Relaxed structures from a DFT study of the bcc Mo(110) / ThSi2-type LaSi2(100) junction

They can include metastable forms and reference structures, such as a clean host or a free molecule. Learned potentials proposed many of the starting structures, and made any amorphous part.

The stack (La31Mo130Si62), relaxed in r2SCAN under constraints:
223
Lattice="13.0601 0 0 -4.4807 13.8725 0 0 0 34" pbc="T T F"
Mo 6.53 0 6.5
Mo 3.846 0.534 6.5
Mo 1.162 1.067 6.5
Mo 11.538 1.601 6.5
Mo 8.855 2.134 6.5
Mo 6.171 2.668 6.5
Mo 3.487 3.201 6.5
Mo 0.803 3.735 6.5
Mo 11.179 4.268 6.5
Mo 8.495 4.802 6.5
Mo 5.811 5.336 6.5
Mo 3.127 5.869 6.5
Mo 0.444 6.403 6.5
Mo -2.24 6.936 6.5
Mo 8.136 7.47 6.5
Mo 5.452 8.003 6.5
Mo 2.768 8.537 6.5
Mo 0.084 9.07 6.5
Mo -2.6 9.604 6.5
Mo 7.776 10.138 6.5
Mo 5.093 10.671 6.5
Mo 2.409 11.205 6.5
Mo -0.275 11.738 6.5
Mo -2.959 12.272 6.5
Mo 7.417 12.805 6.5
Mo 4.733 13.339 6.5
Mo 0 0 8.737
Mo 10.376 0.534 8.737
Mo 7.692 1.067 8.737
Mo 5.008 1.601 8.737
Mo 2.325 2.134 8.737
Mo -0.359 2.668 8.737
Mo 10.017 3.201 8.737
Mo 7.333 3.735 8.737
Mo 4.649 4.268 8.737
Mo 1.965 4.802 8.737
Mo -0.719 5.336 8.737
Mo 9.657 5.869 8.737
Mo 6.974 6.403 8.737
Mo 4.29 6.936 8.737
Mo 1.606 7.47 8.737
Mo -1.078 8.003 8.737
Mo 9.298 8.537 8.737
Mo 6.614 9.07 8.737
Mo 3.93 9.604 8.737
Mo 1.246 10.138 8.737
Mo -1.437 10.671 8.737
Mo 8.939 11.205 8.737
Mo 6.255 11.738 8.737
Mo 3.571 12.272 8.737
Mo 0.887 12.805 8.737
Mo -1.797 13.339 8.737
Mo 3.843 0.533 10.966
Mo 1.154 1.074 10.967
Mo 11.53 1.595 10.968
Mo 8.856 2.134 10.965
Mo 6.182 2.67 10.967
Mo 3.488 3.199 10.97
Mo 0.798 3.743 10.971
Mo 11.167 4.28 10.976
Mo 8.49 4.812 10.98
Mo 5.806 5.339 10.974
Mo 3.123 5.865 10.975
Mo 0.43 6.413 10.979
Mo 10.807 6.946 10.989
Mo 8.139 7.473 10.984
Mo 5.455 7.998 10.976
Mo 2.767 8.53 10.975
Mo 0.075 9.07 10.983
Mo -2.601 9.599 10.993
Mo 7.779 10.136 10.989
Mo 5.099 10.66 10.984
Mo 2.414 11.192 10.969
Mo -0.275 11.734 10.964
Mo -2.958 12.272 10.979
Mo 7.425 12.797 10.97
Mo 4.741 13.329 10.98
Mo 2.059 13.86 10.974
Mo 0.019 0.024 13.216
Mo 10.38 0.513 13.193
Mo 7.718 1.054 13.229
Mo 5.027 1.593 13.174
Mo 2.315 2.143 13.203
Mo -0.375 2.68 13.175
Mo 9.982 3.194 13.197
Mo 7.348 3.762 13.189
Mo 4.63 4.25 13.206
Mo 1.957 4.803 13.179
Mo -0.768 5.341 13.197
Mo 9.637 5.89 13.237
Mo 6.945 6.414 13.218
Mo 4.274 6.926 13.216
Mo 1.59 7.47 13.196
Mo 9.301 8.539 13.242
Mo 6.634 9.058 13.227
Mo 3.949 9.589 13.195
Mo 1.241 10.122 13.179
Mo -1.417 10.684 13.217
Mo 8.956 11.213 13.223
Mo 6.285 11.733 13.232
Mo 3.598 12.256 13.221
Mo 0.933 12.812 13.177
Mo -1.801 13.348 13.161
Mo -1.096 8.007 13.274
Mo 3.831 0.529 15.278
Mo 11.455 1.568 15.347
Mo 6.265 2.703 15.32
Mo 0.807 3.746 15.332
Mo -0.268 11.768 15.346
Mo 1.13 1.107 15.432
Mo 8.838 2.126 15.408
Mo 3.507 3.165 15.444
Mo 11.117 4.292 15.355
Mo 5.81 5.341 15.407
Mo 3.115 5.808 15.445
Mo 0.45 6.366 15.408
Mo 2.736 8.539 15.405
Mo 5.084 10.609 15.429
Mo 2.406 11.184 15.367
Mo -2.946 12.359 15.447
Mo 7.412 12.797 15.435
Mo 8.452 4.798 15.45
Mo 8.194 7.473 15.498
Mo 5.448 7.989 15.483
Mo 0.065 9.066 15.521
Mo -2.607 9.622 15.453
Mo 7.772 10.123 15.513
Mo 4.746 13.343 15.5
Mo 2.039 13.808 15.454
Mo -2.245 6.954 15.627
Si 5.169 1.523 17.086
Si -0.592 2.861 17.153
Si -0.843 5.421 17.349
Si 6.986 6.415 17.411
Si 4.38 6.587 17.438
Si 1.644 7.378 17.392
Si -1.555 11.008 17.355
Si 6.334 11.641 17.419
Si 3.817 11.828 17.359
Si 8.981 11.414 17.457
Si 9.213 8.755 17.559
Si 6.638 9.005 17.597
Si 4.041 9.099 17.574
Si -1.29 8.496 17.686
La 1.28 10.474 18.078
La 1.806 4.285 18.324
La 3.141 0.064 18.448
La 9.778 3.888 18.36
La 12.123 0.297 18.499
La 7.732 0.597 18.497
La 5.637 3.98 18.574
Si -0.863 5.187 19.905
La 5.56 7.391 20.288
La 7.708 10.843 20.293
Si 1.249 1.664 20.445
La 10.013 7.353 20.393
Si 1.109 13.076 20.432
Si 9.997 1.687 20.498
Si 3.449 2.698 20.523
Si -0.894 2.855 20.473
Si 5.59 1.578 20.632
Si 7.767 2.772 20.607
Si 7.804 5.127 20.574
La 1.228 7.344 20.601
La -1.117 10.845 20.633
La 3.487 10.952 20.561
Si -3.277 13.168 20.65
Si 5.516 13.214 20.582
Si 3.494 5.075 20.677
Si 7.733 8.569 22.498
Si 5.586 9.694 22.549
Si -0.936 6.186 22.602
Si -0.98 8.537 22.632
Si 3.413 8.599 22.573
Si 9.878 9.639 22.575
Si 1.2 9.678 22.597
Si 1.169 12.031 22.643
La 3.433 0.454 22.69
La 7.806 0.468 22.699
La 12.156 0.528 22.679
La 1.254 3.934 22.656
La 5.615 3.924 22.722
La 9.978 3.945 22.675
Si 7.773 6.246 22.678
Si 3.42 6.265 22.715
Si -3.227 11.999 22.718
Si 5.561 12.047 22.685
Si 1.271 1.647 24.783
Si 5.625 1.647 24.783
Si 9.978 1.647 24.783
Si 3.44 2.764 24.783
Si 7.794 2.764 24.783
Si 12.147 2.764 24.783
Si -0.938 5.115 24.783
Si 3.415 5.115 24.783
Si 7.768 5.115 24.783
La 1.223 7.408 24.783
La 5.577 7.408 24.783
La 9.93 7.408 24.783
La -0.992 10.876 24.783
La 3.361 10.876 24.783
La 7.714 10.876 24.783
Si -3.184 13.168 24.783
Si 1.169 13.168 24.783
Si 5.523 13.168 24.783
La 3.464 0.472 26.959
La 7.817 0.472 26.959
La 12.17 0.472 26.959
La 1.248 3.939 26.959
La 5.601 3.939 26.959
La 9.955 3.939 26.959
Si -0.944 6.232 26.959
Si 3.41 6.232 26.959
Si 7.763 6.232 26.959
Si -0.969 8.583 26.959
Si 3.385 8.583 26.959
Si 7.738 8.583 26.959
Si 1.2 9.7 26.959
Si 5.553 9.7 26.959
Si 9.907 9.7 26.959
Si -3.179 12.051 26.959
Si 1.175 12.051 26.959
Si 5.528 12.051 26.959

The stack (La31Mo130Si62), relaxed in r2SCAN under constraints:
223
Lattice="13.0601 0 0 -4.4807 13.8725 0 0 0 34" pbc="T T F"
Mo 6.53 0 6.5
Mo 3.846 0.534 6.5
Mo 1.162 1.067 6.5
Mo 11.538 1.601 6.5
Mo 8.855 2.134 6.5
Mo 6.171 2.668 6.5
Mo 3.487 3.201 6.5
Mo 0.803 3.735 6.5
Mo 11.179 4.268 6.5
Mo 8.495 4.802 6.5
Mo 5.811 5.336 6.5
Mo 3.127 5.869 6.5
Mo 0.444 6.403 6.5
Mo -2.24 6.936 6.5
Mo 8.136 7.47 6.5
Mo 5.452 8.003 6.5
Mo 2.768 8.537 6.5
Mo 0.084 9.07 6.5
Mo -2.6 9.604 6.5
Mo 7.776 10.138 6.5
Mo 5.093 10.671 6.5
Mo 2.409 11.205 6.5
Mo -0.275 11.738 6.5
Mo -2.959 12.272 6.5
Mo 7.417 12.805 6.5
Mo 4.733 13.339 6.5
Mo 0 0 8.737
Mo 10.376 0.534 8.737
Mo 7.692 1.067 8.737
Mo 5.008 1.601 8.737
Mo 2.325 2.134 8.737
Mo -0.359 2.668 8.737
Mo 10.017 3.201 8.737
Mo 7.333 3.735 8.737
Mo 4.649 4.268 8.737
Mo 1.965 4.802 8.737
Mo -0.719 5.336 8.737
Mo 9.657 5.869 8.737
Mo 6.974 6.403 8.737
Mo 4.29 6.936 8.737
Mo 1.606 7.47 8.737
Mo -1.078 8.003 8.737
Mo 9.298 8.537 8.737
Mo 6.614 9.07 8.737
Mo 3.93 9.604 8.737
Mo 1.246 10.138 8.737
Mo -1.437 10.671 8.737
Mo 8.939 11.205 8.737
Mo 6.255 11.738 8.737
Mo 3.571 12.272 8.737
Mo 0.887 12.805 8.737
Mo -1.797 13.339 8.737
Mo 3.848 0.533 10.965
Mo 1.174 1.069 10.967
Mo 11.54 1.599 10.97
Mo 8.85 2.142 10.971
Mo 6.159 2.679 10.976
Mo 3.482 3.211 10.98
Mo 0.798 3.739 10.973
Mo 11.174 4.264 10.975
Mo 8.482 4.812 10.979
Mo 5.799 5.345 10.989
Mo 3.131 5.873 10.984
Mo 0.446 6.397 10.976
Mo 10.819 6.929 10.975
Mo 8.127 7.47 10.983
Mo 5.451 7.998 10.993
Mo 2.771 8.535 10.989
Mo 0.09 9.059 10.984
Mo -2.595 9.591 10.969
Mo 7.777 10.133 10.964
Mo 5.094 10.671 10.979
Mo 2.416 11.197 10.97
Mo -0.268 11.729 10.98
Mo -2.949 12.26 10.974
Mo 7.414 12.805 10.966
Mo 4.725 13.346 10.968
Mo 2.041 13.866 10.968
Mo 10.367 0.543 13.203
Mo 7.677 1.08 13.174
Mo 4.974 1.594 13.197
Mo 2.34 2.162 13.189
Mo -0.378 2.649 13.206
Mo 10.009 3.204 13.179
Mo 7.283 3.74 13.197
Mo 4.629 4.29 13.236
Mo 1.936 4.813 13.217
Mo -0.734 5.326 13.216
Mo 9.641 5.87 13.195
Mo 4.293 6.939 13.241
Mo 1.625 7.457 13.227
Mo -1.06 7.989 13.195
Mo 9.292 8.523 13.179
Mo 6.635 9.084 13.217
Mo 3.948 9.613 13.223
Mo 1.276 10.132 13.233
Mo -1.411 10.656 13.221
Mo 8.984 11.212 13.177
Mo 6.251 11.748 13.161
Mo 3.59 12.295 13.216
Mo 0.891 12.785 13.193
Mo -1.771 13.326 13.228
Mo -4.462 13.866 13.174
Mo 6.956 6.407 13.275
Mo 1.257 1.102 15.319
Mo 8.859 2.148 15.331
Mo 7.783 10.169 15.346
Mo 7.402 12.802 15.279
Mo 1.965 13.84 15.347
Mo 3.83 0.526 15.408
Mo 11.56 1.566 15.443
Mo 6.109 2.691 15.356
Mo 0.802 3.74 15.407
Mo 11.167 4.209 15.445
Mo 8.503 4.767 15.408
Mo 10.787 6.94 15.403
Mo 0.076 9.008 15.43
Mo -2.603 9.584 15.366
Mo 5.105 10.759 15.448
Mo 2.403 11.196 15.435
Mo 4.701 13.38 15.433
Mo 3.445 3.197 15.451
Mo 3.186 5.871 15.495
Mo 0.439 6.388 15.485
Mo 8.115 7.466 15.522
Mo 5.443 8.021 15.455
Mo 2.763 8.522 15.511
Mo -0.263 11.742 15.499
Mo -2.969 12.207 15.455
Mo 5.807 5.353 15.628
Si -4.317 13.796 17.086
Si 7.465 1.255 17.151
Si 7.216 3.814 17.347
Si 1.982 4.818 17.411
Si -0.621 4.974 17.44
Si 9.703 5.773 17.392
Si 6.501 9.404 17.355
Si 1.323 10.045 17.42
Si -1.193 10.226 17.358
Si 3.977 9.805 17.456
Si 4.202 7.143 17.557
Si 1.622 7.42 17.596
Si -0.971 7.479 17.58
Si 6.762 6.892 17.685
La 9.335 8.867 18.078
La 9.865 2.675 18.325
La 4.778 2.283 18.361
La 6.722 12.329 18.449
La 2.648 12.565 18.499
La -1.749 12.869 18.497
La 0.643 2.377 18.576
Si 7.199 3.583 19.901
La 0.563 5.787 20.287
La 2.709 9.24 20.294
Si 9.313 0.06 20.445
La 5.016 5.751 20.395
Si 9.172 11.472 20.433
Si 5.001 0.083 20.499
Si 11.512 1.095 20.525
Si 7.169 1.252 20.474
Si 2.771 1.168 20.609
Si 2.809 3.523 20.577
La 9.292 5.738 20.601
La 6.945 9.242 20.635
La -1.51 9.347 20.56
Si 0.519 11.61 20.582
Si -3.888 13.847 20.633
Si 11.557 3.472 20.675
Si 4.785 11.565 20.652
Si 2.736 6.966 22.499
Si 0.588 8.09 22.549
Si 7.127 4.583 22.604
Si 7.084 6.934 22.632
Si -1.584 6.995 22.573
Si 4.88 8.035 22.576
Si 9.263 8.074 22.597
Si 9.232 10.427 22.644
La 0.619 2.321 22.722
La 4.982 2.341 22.676
La 9.318 2.33 22.657
Si 2.777 4.642 22.68
Si 11.484 4.661 22.715
Si 0.565 10.443 22.685
Si 4.836 10.395 22.718
La -1.671 12.736 22.7
La 7.016 12.722 22.691
La 2.678 12.797 22.68
Si 0.629 0.043 24.783
Si 4.982 0.043 24.783
Si 9.335 0.043 24.783
Si 2.798 1.16 24.783
Si 7.151 1.16 24.783
Si 11.504 1.16 24.783
Si 2.772 3.511 24.783
Si 7.126 3.511 24.783
Si 11.479 3.511 24.783
La 0.581 5.804 24.783
La 4.934 5.804 24.783
La 9.287 5.804 24.783
La -1.635 9.272 24.783
La 2.718 9.272 24.783
La 7.072 9.272 24.783
Si 0.527 11.565 24.783
Si 4.88 11.565 24.783
Si 9.233 11.565 24.783
La 0.605 2.336 26.96
La 4.959 2.336 26.96
La 9.312 2.336 26.96
Si 2.767 4.628 26.96
Si 7.12 4.628 26.96
Si 11.474 4.628 26.96
Si -1.612 6.979 26.96
Si 2.742 6.979 26.96
Si 7.095 6.979 26.96
Si 0.557 8.097 26.96
Si 4.911 8.097 26.96
Si 9.264 8.097 26.96
Si 0.532 10.448 26.96
Si 4.885 10.448 26.96
Si 9.239 10.448 26.96
La -1.66 12.74 26.96
La 2.694 12.74 26.96
La 7.047 12.74 26.96

The stack (La31Mo130Si62), relaxed in r2SCAN under constraints:
223
Lattice="13.0601 0 0 -4.4807 13.8725 0 0 0 34" pbc="T T F"
Mo 6.53 0 6.5
Mo 3.846 0.534 6.5
Mo 1.162 1.067 6.5
Mo 11.538 1.601 6.5
Mo 8.855 2.134 6.5
Mo 6.171 2.668 6.5
Mo 3.487 3.201 6.5
Mo 0.803 3.735 6.5
Mo 11.179 4.268 6.5
Mo 8.495 4.802 6.5
Mo 5.811 5.336 6.5
Mo 3.127 5.869 6.5
Mo 0.444 6.403 6.5
Mo -2.24 6.936 6.5
Mo 8.136 7.47 6.5
Mo 5.452 8.003 6.5
Mo 2.768 8.537 6.5
Mo 0.084 9.07 6.5
Mo -2.6 9.604 6.5
Mo 7.776 10.138 6.5
Mo 5.093 10.671 6.5
Mo 2.409 11.205 6.5
Mo -0.275 11.738 6.5
Mo -2.959 12.272 6.5
Mo 7.417 12.805 6.5
Mo 4.733 13.339 6.5
Mo 0 0 8.737
Mo 10.376 0.534 8.737
Mo 7.692 1.067 8.737
Mo 5.008 1.601 8.737
Mo 2.325 2.134 8.737
Mo -0.359 2.668 8.737
Mo 10.017 3.201 8.737
Mo 7.333 3.735 8.737
Mo 4.649 4.268 8.737
Mo 1.965 4.802 8.737
Mo -0.719 5.336 8.737
Mo 9.657 5.869 8.737
Mo 6.974 6.403 8.737
Mo 4.29 6.936 8.737
Mo 1.606 7.47 8.737
Mo -1.078 8.003 8.737
Mo 9.298 8.537 8.737
Mo 6.614 9.07 8.737
Mo 3.93 9.604 8.737
Mo 1.246 10.138 8.737
Mo -1.437 10.671 8.737
Mo 8.939 11.205 8.737
Mo 6.255 11.738 8.737
Mo 3.571 12.272 8.737
Mo 0.887 12.805 8.737
Mo -1.797 13.339 8.737
Mo 3.859 0.524 10.978
Mo 1.164 1.068 10.966
Mo 11.528 1.608 10.965
Mo 8.84 2.134 10.972
Mo 6.171 2.669 10.967
Mo 3.501 3.206 10.972
Mo 0.809 3.731 10.968
Mo 11.175 4.275 10.968
Mo 8.483 4.815 10.984
Mo 5.808 5.34 10.988
Mo 3.122 5.874 10.973
Mo 0.437 6.401 10.978
Mo 10.809 6.942 10.974
Mo 8.128 7.477 10.976
Mo 5.453 8.007 10.983
Mo 2.773 8.53 10.981
Mo 0.088 9.064 10.975
Mo -2.6 9.604 10.983
Mo 7.772 10.138 10.98
Mo 5.094 10.673 10.985
Mo 2.413 11.196 10.981
Mo -0.267 11.729 10.969
Mo -2.954 12.269 10.964
Mo 7.421 12.808 10.974
Mo 4.74 13.332 10.968
Mo 2.057 13.868 10.982
Mo 13.054 0.011 13.159
Mo 10.394 0.558 13.208
Mo 7.689 1.046 13.187
Mo 5.039 1.593 13.236
Mo 2.341 2.124 13.18
Mo -0.364 2.672 13.193
Mo 9.997 3.215 13.176
Mo 7.306 3.749 13.242
Mo 4.655 4.288 13.193
Mo 1.941 4.78 13.214
Mo -0.725 5.333 13.171
Mo 9.604 5.868 13.194
Mo 6.944 6.416 13.237
Mo 4.267 6.936 13.23
Mo 1.587 7.461 13.224
Mo -1.107 7.986 13.217
Mo 9.298 8.557 13.223
Mo 6.621 9.072 13.219
Mo 3.94 9.595 13.216
Mo 1.253 10.117 13.197
Mo -1.429 10.658 13.184
Mo 8.96 11.226 13.207
Mo 6.269 11.746 13.217
Mo 3.593 12.267 13.226
Mo 0.918 12.789 13.224
Mo -1.748 13.349 13.177
Mo 1.145 1.071 15.282
Mo 8.753 2.085 15.329
Mo 3.591 3.25 15.33
Mo 11.184 4.275 15.291
Mo -2.958 12.298 15.347
Mo 3.841 0.47 15.449
Mo 11.51 1.64 15.441
Mo 6.17 2.666 15.437
Mo 0.83 3.703 15.439
Mo 3.132 5.877 15.42
Mo 0.395 6.322 15.445
Mo 10.802 6.897 15.403
Mo 0.069 9.071 15.444
Mo 7.758 10.155 15.439
Mo 2.41 11.135 15.432
Mo -0.272 11.725 15.368
Mo 7.436 12.902 15.44
Mo 4.726 13.327 15.427
Mo 6.54 0.003 15.514
Mo 8.49 4.85 15.451
Mo 5.813 5.356 15.54
Mo 8.195 7.498 15.465
Mo 5.479 8.054 15.468
Mo 2.758 8.524 15.484
Mo -2.607 9.609 15.486
Mo 5.093 10.671 15.501
Si 2.505 2.019 17.091
Si 9.846 3.293 17.097
Si 8.825 11.472 17.336
Si 6.773 6.879 17.439
Si 4.201 6.998 17.417
Si 1.586 7.129 17.439
Si -1.133 7.904 17.406
Si 3.653 12.187 17.418
Si 1.146 12.323 17.369
Si 6.297 12.012 17.458
Si 9.14 8.851 17.584
Si 6.516 9.442 17.617
Si 1.352 9.636 17.615
Si 3.903 9.605 17.603
La -1.407 11.002 18.077
La 0.437 0.542 18.439
La -1.158 4.804 18.421
La 9.44 0.789 18.547
La 5.034 1.063 18.521
La 7.315 4.22 18.523
La 2.93 4.497 18.559
La 2.85 7.843 20.297
La 5.011 11.29 20.295
La 7.271 7.77 20.391
Si -1.598 13.53 20.434
Si 11.621 2.087 20.501
Si 0.727 3.166 20.486
Si 9.463 5.511 20.5
Si 2.865 2.037 20.627
Si 7.288 2.058 20.62
Si 5.066 3.206 20.62
Si 9.476 3.17 20.647
Si 5.093 5.545 20.603
La -1.479 7.804 20.607
La 9.235 11.276 20.634
La 0.759 11.38 20.59
Si 2.817 13.605 20.605
Si 0.77 5.531 20.664
Si 7.095 13.592 20.667
Si 5.024 8.989 22.512
Si 0.7 9.022 22.597
Si 9.371 8.975 22.634
Si -1.506 10.106 22.623
Si 2.876 10.099 22.567
Si 7.162 10.07 22.594
La 0.73 0.885 22.701
La 5.089 0.886 22.721
La 9.459 0.888 22.745
La 2.895 4.344 22.733
La 11.629 4.348 22.709
La 7.261 4.353 22.728
Si 9.419 6.631 22.673
Si 0.715 6.685 22.735
Si 5.054 6.659 22.709
Si 2.835 12.444 22.712
Si 7.149 12.416 22.734
Si -1.55 12.458 22.652
Si 2.917 2.052 24.808
Si 7.27 2.052 24.808
Si 11.623 2.052 24.808
Si 0.732 3.17 24.808
Si 5.085 3.17 24.808
Si 9.439 3.17 24.808
Si 0.707 5.521 24.808
Si 5.06 5.521 24.808
Si 9.413 5.521 24.808
La -1.485 7.813 24.808
La 2.869 7.813 24.808
La 7.222 7.813 24.808
La 0.653 11.281 24.808
La 5.006 11.281 24.808
La 9.36 11.281 24.808
Si -1.539 13.574 24.808
Si 2.815 13.574 24.808
Si 7.168 13.574 24.808
La 0.756 0.877 26.984
La 5.109 0.877 26.984
La 9.462 0.877 26.984
La 2.893 4.345 26.984
La 7.247 4.345 26.984
La 11.6 4.345 26.984
Si 0.702 6.638 26.984
Si 5.055 6.638 26.984
Si 9.408 6.638 26.984
Si 0.676 8.989 26.984
Si 5.03 8.989 26.984
Si 9.383 8.989 26.984
Si -1.508 10.106 26.984
Si 2.845 10.106 26.984
Si 7.198 10.106 26.984
Si -1.534 12.457 26.984
Si 2.82 12.457 26.984
Si 7.173 12.457 26.984

The stack (La31Mo130Si62), relaxed in r2SCAN under constraints:
223
Lattice="13.0601 0 0 -4.4807 13.8725 0 0 0 34" pbc="T T F"
Mo 6.53 0 6.5
Mo 3.846 0.534 6.5
Mo 1.162 1.067 6.5
Mo 11.538 1.601 6.5
Mo 8.855 2.134 6.5
Mo 6.171 2.668 6.5
Mo 3.487 3.201 6.5
Mo 0.803 3.735 6.5
Mo 11.179 4.268 6.5
Mo 8.495 4.802 6.5
Mo 5.811 5.336 6.5
Mo 3.127 5.869 6.5
Mo 0.444 6.403 6.5
Mo -2.24 6.936 6.5
Mo 8.136 7.47 6.5
Mo 5.452 8.003 6.5
Mo 2.768 8.537 6.5
Mo 0.084 9.07 6.5
Mo -2.6 9.604 6.5
Mo 7.776 10.138 6.5
Mo 5.093 10.671 6.5
Mo 2.409 11.205 6.5
Mo -0.275 11.738 6.5
Mo -2.959 12.272 6.5
Mo 7.417 12.805 6.5
Mo 4.733 13.339 6.5
Mo 0 0 8.737
Mo 10.376 0.534 8.737
Mo 7.692 1.067 8.737
Mo 5.008 1.601 8.737
Mo 2.325 2.134 8.737
Mo -0.359 2.668 8.737
Mo 10.017 3.201 8.737
Mo 7.333 3.735 8.737
Mo 4.649 4.268 8.737
Mo 1.965 4.802 8.737
Mo -0.719 5.336 8.737
Mo 9.657 5.869 8.737
Mo 6.974 6.403 8.737
Mo 4.29 6.936 8.737
Mo 1.606 7.47 8.737
Mo -1.078 8.003 8.737
Mo 9.298 8.537 8.737
Mo 6.614 9.07 8.737
Mo 3.93 9.604 8.737
Mo 1.246 10.138 8.737
Mo -1.437 10.671 8.737
Mo 8.939 11.205 8.737
Mo 6.255 11.738 8.737
Mo 3.571 12.272 8.737
Mo 0.887 12.805 8.737
Mo -1.797 13.339 8.737
Mo 6.523 0.01 10.983
Mo 3.843 0.54 10.974
Mo 1.155 1.078 10.966
Mo 11.535 1.607 10.97
Mo 8.849 2.143 10.979
Mo 6.168 2.677 10.989
Mo 3.489 3.204 10.985
Mo 0.803 3.738 10.988
Mo 11.183 4.264 10.981
Mo 8.497 4.805 10.981
Mo 5.812 5.338 10.981
Mo 3.129 5.864 10.986
Mo 0.453 6.395 10.989
Mo -2.23 6.924 10.974
Mo 8.139 7.468 10.969
Mo 5.452 8.002 10.982
Mo 2.771 8.527 10.975
Mo 0.096 9.065 10.975
Mo -2.591 9.597 10.972
Mo 7.773 10.132 10.958
Mo 5.08 10.678 10.965
Mo 2.405 11.209 10.98
Mo -0.266 11.74 10.963
Mo -2.952 12.273 10.957
Mo 7.409 12.811 10.967
Mo 4.72 13.351 10.977
Mo 10.331 0.522 13.208
Mo 7.654 1.077 13.231
Mo 4.984 1.603 13.234
Mo 2.305 2.129 13.217
Mo -0.382 2.653 13.214
Mo 10.016 3.211 13.197
Mo 7.317 3.745 13.213
Mo 4.633 4.28 13.236
Mo 1.978 4.787 13.232
Mo -0.708 5.322 13.249
Mo 9.672 5.868 13.191
Mo 6.994 6.413 13.221
Mo 4.308 6.931 13.225
Mo 1.622 7.446 13.223
Mo -1.03 8.006 13.202
Mo 9.332 8.543 13.177
Mo 6.618 9.073 13.172
Mo 3.927 9.612 13.201
Mo 1.267 10.137 13.206
Mo -1.421 10.663 13.194
Mo 8.946 11.204 13.166
Mo 6.258 11.761 13.18
Mo 3.544 12.291 13.231
Mo 0.872 12.803 13.221
Mo -1.807 13.344 13.16
Mo 8.562 13.86 13.181
Mo 10.8 6.978 15.344
Mo 7.763 10.094 15.291
Mo 5.098 10.751 15.345
Mo -2.892 12.314 15.314
Mo 3.846 0.53 15.422
Mo 1.149 1.029 15.436
Mo 11.53 1.53 15.387
Mo 8.856 2.144 15.389
Mo 8.525 4.812 15.447
Mo 5.459 8.035 15.428
Mo 2.736 8.485 15.383
Mo 0.063 9.054 15.407
Mo -2.553 9.65 15.402
Mo -0.256 11.725 15.358
Mo 7.386 12.756 15.379
Mo 4.76 13.372 15.418
Mo 6.176 2.729 15.456
Mo 3.498 3.2 15.514
Mo 0.82 3.718 15.455
Mo 11.207 4.271 15.52
Mo 5.81 5.356 15.464
Mo 0.486 6.363 15.508
Mo 8.162 7.511 15.456
Mo 2.349 11.21 15.476
Mo 2.025 13.864 15.503
Mo 3.116 5.873 15.566
Si 8.997 11.153 17.094
Si 3.765 9.831 17.169
Si -0.821 7.538 17.305
Si 7.455 1.464 17.382
Si 4.923 1.611 17.436
Si -0.234 2.346 17.361
Si 9.773 5.965 17.392
Si 6.904 6.651 17.418
Si 2.303 1.899 17.474
Si 4.293 7.089 17.48
Si 7.212 4.15 17.566
Si 4.667 4.296 17.593
Si 2.079 4.499 17.598
Si -0.466 4.896 17.661
La 9.987 2.905 18.086
La -0.959 12.823 18.34
La 6.318 9.481 18.396
La 3.583 12.639 18.432
La 1.245 9.351 18.515
La 7.948 13.364 18.518
La 10.048 8.962 18.594
La 3.629 2.477 20.281
La 5.777 5.971 20.291
La 1.349 5.97 20.425
Si 5.762 0.136 20.509
Si 10.154 0.257 20.52
Si 3.6 8.202 20.47
Si -0.851 10.577 20.544
Si 1.342 11.67 20.516
Si 5.787 11.749 20.503
Si 1.522 0.186 20.599
La 7.834 2.375 20.586
La 10.148 5.977 20.632
Si -0.78 8.224 20.65
Si 3.581 10.556 20.629
Si -2.978 11.718 20.566
La -0.637 2.478 20.667
Si 7.948 8.265 20.703
Si 7.971 10.64 20.686
Si 3.613 4.804 22.509
Si 1.483 3.703 22.592
Si 5.746 3.654 22.562
Si 10.121 3.679 22.629
Si -0.726 4.764 22.645
Si 7.917 4.751 22.585
Si 1.494 1.348 22.714
Si 5.779 1.293 22.673
Si 10.151 1.335 22.693
Si -0.768 7.101 22.746
Si 3.573 7.141 22.658
Si 7.927 7.084 22.741
La 1.378 9.417 22.715
La 5.746 9.426 22.703
La -0.831 12.871 22.705
La 3.522 12.874 22.697
La 7.888 12.919 22.737
La -2.955 9.418 22.762
Si 1.465 0.197 24.807
Si 5.818 0.197 24.807
Si 10.172 0.197 24.807
La -0.727 2.49 24.807
La 3.627 2.49 24.807
La 7.98 2.49 24.807
La 1.411 5.957 24.807
La 5.765 5.957 24.807
La 10.118 5.957 24.807
Si -0.78 8.25 24.807
Si 3.573 8.25 24.807
Si 7.926 8.25 24.807
Si -0.806 10.601 24.807
Si 3.548 10.601 24.807
Si 7.901 10.601 24.807
Si -2.99 11.718 24.807
Si 1.363 11.718 24.807
Si 5.716 11.718 24.807
Si 1.46 1.314 26.983
Si 5.813 1.314 26.983
Si 10.167 1.314 26.983
Si 1.435 3.665 26.983
Si 5.788 3.665 26.983
Si 10.141 3.665 26.983
Si -0.75 4.782 26.983
Si 3.603 4.782 26.983
Si 7.957 4.782 26.983
Si -0.775 7.133 26.983
Si 3.578 7.133 26.983
Si 7.931 7.133 26.983
La -2.967 9.426 26.983
La 1.387 9.426 26.983
La 5.74 9.426 26.983
La -0.829 12.894 26.983
La 3.524 12.894 26.983
La 7.878 12.894 26.983
